Simulation summary

## w-AlN, H_i-H_i pair, spin-1/2 defect with charge -1 in a roughly C_3v configuration
HSE06 hybrid DFT results
remark: this charge is never the stable one
integrated spin density summed over all Al sites: 0.06 electrons
integrated spin density summed over all H sites: 0.51 electrons
integrated spin density summed over all N sites: 0.42 electrons

## alpha-Al2O3 (R-3c), In on Al's site, charge +1, spin 1/2, about C1 symmetry
r2SCAN on HSE06 geometries results
integrated spin density summed over all Al sites: -0.02 electrons
integrated spin density summed over all In sites: 0.01 electrons
integrated spin density summed over all O sites: 1.01 electrons